With harmonic transition-state theory on rev-vdW-DF2, we obtain for the reaction C2H2* → CHC* + H* on Si-terminated CoSi2(111) (remark: this method missed its lab check on barriers) a log10 of the forward rate constant in s⁻¹ at 200 °C of -3.6, a log10 of the forward rate constant in s⁻¹ at 300 °C of -0.6, a log10 of the forward rate constant in s⁻¹ at 400 °C of 1.5, a 300 °C reverse rate constant per site at unit coverages, log10(k/s⁻¹) of 5.7 and a log10 γ at 300 °C, γ = reaction probability per gas-surface collision of 0.0.
Calculations on an In atom (neighbours O at 2.06, 2.09, 2.17, 2.17 and 2.46 Å; nearest metal Ga at 3.11 Å; 3.68 Å from the defect) at an O vacancy holding one H (charge 0; as H on metal; the missing O was bonded to 2 In and 1 Ga; nearest metals In at 1.9 Å, In at 2.0 Å, Ga at 2.7 Å, In at 3.4 Å and In at 3.6 Å) in a-InGaO (In:Ga = 2:1) with r²SCAN (remark: a learned potential made the glass; it may ionize in a larger cell; this form is never the stable one in HSE06) yield a s-projected atomic spin population (PAW sphere) of 0.007 electrons, a spin-up minus spin-down p occupancy of the atom's PAW sphere of 0.015 electrons and a l = 2 spin population in the atom's PAW augmentation sphere of 0.009 electrons.